Simulation summary

Y4MnN5 (space group P3m1) by DFT (r2SCAN) → net moment 0.1 μB per atom
Sr3Fe2CoZn3As6 (space group Pmmn), double counting: fixed, bands: r2scan, kelvin: 600 by r2SCAN+DMFT at 600 K with a fixed double counting → magnetic ions' share of the states at the poorer edge of the gap by DMFT, taken as 0 if there is no gap or a wide band sets it 0.00 %
TcRu3 (space group P-6m2) by isotropic Eliashberg theory in r2SCAN → superconducting temperature by isotropic Eliashberg theory in r2SCAN 3.2 K
cubic cobalt diselenide (space group Pa-3) by revTPSS → largest atomic moment 0.87 μB, magnetisation 0.22 T, size of the spin polarisation at Fermi level 62 %, lead of parallel spins over the best other order 48 meV per magnetic atom
Ta2Ge (space group I4/mmm) by DFT (r2SCAN) → volume 17 Å³ per atom
SrRu2O4 (space group P42/mmc) by DFT (r2SCAN) → net moment 0.0 μB per atom
ErZn2 (space group P6/mmm) by DFT (r2SCAN) (remark: 4f moments left out) → net moment 0.0 μB per atom
U2Os3Ir (space group P63/mmc) by DFT (r2SCAN) → bulk modulus 227 GPa
Be4Al7BO16 (space group P1) by hybrid DFT (HSE06) → theoretical band gap 8.5 eV
CoAu2Te5 (space group P-1) by r2SCAN+rVV10 → theoretical band gap 0.0 eV
Y2Co2Se5 (space group P-4m2) by r2SCAN+rVV10 → energy of formation -1.3 eV per atom
Ga3VO6 (space group R3) by r2SCAN+U → bulk modulus 231 GPa
Er(OH)Se (space group P21/m) by r2SCAN+rVV10 → volume 18 Å³ per atom
Al2SiO5 (space group C2/c) by DFT (r2SCAN) → density 3.99 g/cm³, energy above competing phases 85 meV/atom, cohesive energy 6.38 eV/atom [measured: Al2SiO5 (andalusite, Pnnm): density = 3.14 g/cm³ (293 K)]
Al3NbO6 (space group R-3) by DFT (r2SCAN) (remark: the magnetic order is undecided) → largest atomic moment 0.47 μB, magnetisation 0.00 T
Pd5C3Bi (space group C2) by DFT (r2SCAN) → energy of formation -0.1 eV per atom
Ba2TcO4 (space group I4/mmm) by hybrid DFT (HSE06) → volume 15 Å³ per atom
Cr6Ru (space group R-3) by DFT (r2SCAN) → volume 13 Å³ per atom
cotunnite strontium fluoride by DFT (r2SCAN) → energy of formation -4.2 eV per atom [measured: SrF2 (Fm-3m): formation enthalpy = -1215 kJ/mol (298 K)]
CsCeCl3 (space group Pnma) by r2SCAN+U → shear modulus 6 GPa, Young's modulus 15 GPa
SrGa2TiO6 (space group C2/c), no spin by DFT (r2SCAN) → density 4.90 g/cm³, cohesive energy 5.66 eV/atom
Li10Ni7Co3O20 (space group C2/m) by r2SCAN+U (remark: not an altermagnet) → spin polarisation of a current along its best direction 0.00 %, largest altermagnetic splitting 0.00 eV, mean altermagnetic splitting 0.000 eV
Nb3C3Sb (space group P21/m) by DFT (r2SCAN) → energy of formation -0.5 eV per atom
YBiIrSe5 (space group Pm) by r2SCAN+rVV10 → energy of formation -0.9 eV per atom